Computed values

optB88-vdW//r²SCAN+rVV10 gives the reaction MoCl5 → MoCl4* + Cl* at a full inhibitor layer of (3-aminopropyl)triethoxysilane (bound by APTES → SiC7H18NO2* + C2H5O*; 1.3 per nm²), less one molecule per cell, on bare W(110) (1.48 nm² cell) (remark: not checked against measurements; other bonds change too) a ΔE_rxn (separated reactants → adsorbed products) of -6.81 eV.
transition-state theory on optB88-vdW//r²SCAN+rVV10 (no better than guessing on published processes) gives the initial uptake of Mo(CO)6 with no inhibitor on Mo(110) (bare) versus a-HfO2 with 6.7 F nm⁻² (partial pressure of the precursor: 10 Pa) (remark: r2SCAN+rVV10 missed its lab check on sticking probabilities; first steps on ideal surfaces, not a film's selectivity; one patch of a glass that a learned potential made; the slab has a lower form; this approach missed its lab check on selectivity; uptake on Mo(110) may be too high) a base-10 logarithm of the ratio of the uptake rate on Mo(110) to that on fluorinated HfO2 at 150 °C of 10.6, a base-10 logarithm of the ratio of the uptake rate on Mo(110) to that on fluorinated HfO2 at 250 °C of 9.5 and a base-10 logarithm of the ratio of the uptake rate on Mo(110) to that on fluorinated HfO2 at 350 °C of 8.7.